formula & system & method & d_min(N_ads-Ti_surf) [Å] & d_min(Hf_ads-N_surf) [Å] & largest adsorption-induced change in Hf-N bond length [Å] & largest adsorption-induced change in C-N bond length [Å] & largest adsorption-induced change in C-H bond length [Å] \\
\hline
Hf(NEtMe)4 adsorbed on bare TiN(100) & coverage 0.56 per nm², intact & r2SCAN+rVV10 & 2.33 & 2.29 & 0.162 & 0.027 & 0.013 \\